AlCl3(ads) on (Al,Ir)-terminated IrAl(110) with preadsorbed Al (3.9 nm⁻²), 1.02 nm² cell by r2SCAN+rVV10//rev-vdW-DF2 (remark: the same calculation in rev-vdW-DF2 missed its lab check on clean surfaces; it may split as it lands) → adsorption energy (negative if bound) -2.33 eV, change in adsorption energy from the clean surface (positive if weaker) -0.04 eV
CoCp(CO)2 adsorbed on bare hexagonal La2O3(0001), not dissociated, surface concentration 0.83E14 cm-2 by rev-vdW-DF2//r2SCAN+rVV10 (remark: not checked against measurements) → adsorption energy (negative if bound) -0.83 eV
HI adsorbed on Al-terminated θ-CuAl2(001) precovered with 6.8 I per nm², 1.46 nm² cell by optB88-vdW//rev-vdW-DF2 (remark: the same calculation in rev-vdW-DF2 missed its lab check on clean surfaces) → adsorption energy (negative if bound) -0.31 eV
RuOF$_{4}$ adsorbed on Ru(0001) with a precoverage of 7.9 NH nm⁻², supercell area of 1.02 nm² by r2SCAN+rVV10//rev-vdW-DF2 (remark: the same calculation in rev-vdW-DF2 missed its lab check on clean surfaces; the layer rearranges into a higher form than its reference, and a lower one may exist) → adsorption energy (negative if bound) -5.22 eV, change in adsorption energy from the clean surface (positive if weaker) 0.19 eV
RuCp2 adsorbed on hydroxylated α-Al2O3(1-102), with 4.1 terminal OH and 4.1 bridging OH per nm², not dissociated, surface concentration 0.82E14 cm-2 by rev-vdW-DF2//r2SCAN+rVV10 (remark: not checked against measurements) → adsorption energy (negative if bound) -0.70 eV
C$_{2}$H$_{6}$ on chlorinated rutile TiO$_{2}$(110) (2.6 terminal Cl and 2.6 bridging Cl per nm²), not dissociated, surface concentration 0.87E14 cm-2 by RPBE-D3//r2SCAN+rVV10 (remark: not checked against measurements; depends on the slab's thickness) → adsorption energy (negative if bound) -0.45 eV
Ti(CH$_{3}$)Cl$_{3}$ at Al-terminated TiAl(110) (γ phase) precovered by 8.8 Cl per nm², supercell area of 1.37 nm² by optB88-vdW//rev-vdW-DF2 (remark: the same calculation in rev-vdW-DF2 missed its lab check on clean surfaces; the surface itself rearranges; the layer rearranges into a lower form than its reference; an adsorbed state may be short-lived; the search may have missed a lower arrangement of the layer; may include a further rebuilding of the surface; the layer is metastable) → adsorption energy (negative if bound) -0.60 eV
NbBr$_{5}$ adsorbed on a silicon-terminated NbSi$_{2}$(10-12) slab precovered with 9.8 hydrogen atoms per nm², supercell area of 1.53 nm² by rev-vdW-DF2 (remark: this method missed its lab check on clean surfaces; the surface itself rearranges; the layer rearranges into a higher form than its reference, and a lower one may exist; it may split as it lands) → adsorption energy (negative if bound) -1.52 eV
GaEt3 adsorbed on aminated monoclinic HfO2(001), with 3.8 bridging NH2 and 3.8 bridging OH per nm², not dissociated, surface concentration 0.95E14 cm-2 by rev-vdW-DF2//r2SCAN+rVV10 (remark: not checked against measurements; the surface is metastable, as it has a lower form) → adsorption energy (negative if bound) -0.93 eV
MoCl$_{4}$ on O-precovered Mo(321) (10.8 O/nm²), supercell area of 1.11 nm² by r2SCAN+rVV10//rev-vdW-DF2 (remark: the same calculation in rev-vdW-DF2 missed its lab check on clean surfaces; the layer rearranges into a higher form than its reference, and a lower one may exist; it may split as it lands) → adsorption energy (negative if bound) -3.54 eV
SiH3N(CH3)2 adsorbed on Co/Si-terminated CoSi(100) precovered with 2.6 acac per nm², 1.56 nm² cell, acac: acetylacetonate by rev-vdW-DF2 (remark: this method missed its lab check on clean surfaces; it may split as it lands) → adsorption energy (negative if bound) -0.39 eV
atomic F on Si-terminated Mo$_{3}$Si(110) with 17.7 F per nm² preadsorbed, supercell area of 1.35 nm² by r2SCAN+rVV10//rev-vdW-DF2 (remark: the same calculation in rev-vdW-DF2 missed its lab check on clean surfaces; the surface itself rearranges; the layer rearranges into a higher form than its reference, and a lower one may exist) → adsorption energy (negative if bound) -3.76 eV, change in adsorption energy from the clean surface (positive if weaker) 1.16 eV
N$_{2}$ on the Ge(100)-(2×1):Cl surface, one Cl on every dimer atom, not dissociated, surface concentration 0.78E14 cm-2 by RPBE-D3//r2SCAN+rVV10 (remark: not checked against measurements) → adsorption energy (negative if bound) -0.10 eV
SiCl3OCH(CH2N(CH3)2)(CH3) adsorbed on Ni/Si-terminated NiSi(010) (axes b < a < c) by rev-vdW-DF2 (remark: this method missed its lab check; the surface itself rearranges) → adsorption energy (negative if bound) -1.42 eV, formation energy (against CH4(g), NH3(g), H2O(g), SiH4(g), HCl(g) and H2(g)) -0.25 eV
Br(ads) on Al$_{3}$Ta(110) (Al termination, I precoverage 2.9 nm⁻²), supercell area of 1.4 nm² by rev-vdW-DF2 (remark: this method missed its lab check on clean surfaces) → adsorption energy (negative if bound) -3.20 eV, change in adsorption energy from the clean surface (positive if weaker) 0.22 eV
RuCp2 adsorbed on GaAs(100)-(2×2), ending in As dimers with one H each, not dissociated, surface concentration 0.78E14 cm-2 by ωB97M-V//r2SCAN+rVV10 (remark: not checked against measurements) → adsorption energy (negative if bound) -0.76 eV
Al(C2H5)3 adsorbed on Al/Co-terminated CoAl(110) precovered with 17.6 Co per nm², 0.91 nm² cell by r2SCAN+rVV10//rev-vdW-DF2 (remark: the same calculation in rev-vdW-DF2 missed its lab check on clean surfaces; the energy of spin polarization is rev-vdW-DF2's; an adsorbed state may be short-lived; it may split as it lands; the slab's lower magnetic state isn't used) → adsorption energy (negative if bound) -2.64 eV
CH$_{3}$ adsorbed on Rh(211) with a precoverage of 9.4 CO nm⁻², supercell area of 1.07 nm² by optB88-vdW//rev-vdW-DF2 (remark: the same calculation in rev-vdW-DF2 missed its lab check on clean surfaces; the layer rearranges into a higher form than its reference, and a lower one may exist) → adsorption energy (negative if bound) -1.59 eV, change in adsorption energy from the clean surface (positive if weaker) 0.75 eV
GeH4 adsorbed on bare In0.5Ga0.5As(110), coverage 0.69 per nm², intact by RPBE-D3//r2SCAN+rVV10 (remark: the same calculation in r2SCAN+rVV10 missed its lab check; the alloy is an ordered stand-in) → adsorption energy (negative if bound) -0.26 eV
WCl$_{5}$ on hydroxyl-covered β-Ga$_{2}$O$_{3}$(010), terminal OH density 5.8 nm⁻², bridging OH density 5.8 nm⁻², not dissociated, surface concentration 0.73E14 cm-2 by r2SCAN+rVV10 (remark: not checked against measurements; a bond of the surface opens) → adsorption energy (negative if bound) -2.64 eV
O3 adsorbed on bare zinc-blende ZnS(110), coverage 0.82 per nm², intact by rev-vdW-DF2//r2SCAN+rVV10 (remark: the same calculation in r2SCAN+rVV10 missed its lab check; at best metastable, as a reacted form is lower in r2SCAN+rVV10) → adsorption energy (negative if bound) -0.85 eV
adsorbed Si$_{3}$H$_{8}$ on the Si-terminated (111) surface of C54-phase TiSi$_{2}$ at a C$_{6}$H$_{6}$ precoverage of 1.7 nm⁻², supercell area of 1.82 nm² by RPBE//rev-vdW-DF2 (remark: the same calculation in rev-vdW-DF2 missed its lab check on clean surfaces; a pose with a barely broken bond is lower; an adsorbed state may be short-lived; it may split as it lands) → adsorption energy (negative if bound) 0.50 eV
RhF$_{6}$ on the Al/Rh-terminated (110) surface of RhAl at an initial CH$_{3}$CH(CH$_{2}$)CH$_{3}$ coverage of 3.0 nm⁻², supercell area of 1.01 nm² by r2SCAN+rVV10//rev-vdW-DF2 (remark: the same calculation in rev-vdW-DF2 missed its lab check on clean surfaces; it may split as it lands) → adsorption energy (negative if bound) -7.98 eV
SiHCl$_{3}$ on silicon-terminated tetragonal MoSi$_{2}$(112) with a pre-existing N(CH$_{3}$)$_{2}$ coverage of 4.0 per nm², supercell area of 1.24 nm² by optB88-vdW//rev-vdW-DF2 (remark: the same calculation in rev-vdW-DF2 missed its lab check on clean surfaces) → adsorption energy (negative if bound) -0.44 eV, change in adsorption energy from the clean surface (positive if weaker) 0.06 eV